Calculated properties

NiNbAl₂ [P4/mmm]
functional: PET-OMAD-S (machine-learned potential)
K0: 154 GPa

AlSiTe [R-3m]
functional: rVV10
K0: 35 GPa

NbW₅V₂ [I4/mmm]
functional: HSE06
K0: 281 GPa

3C-germanium carbide
functional: AFQMC
K0: 189 GPa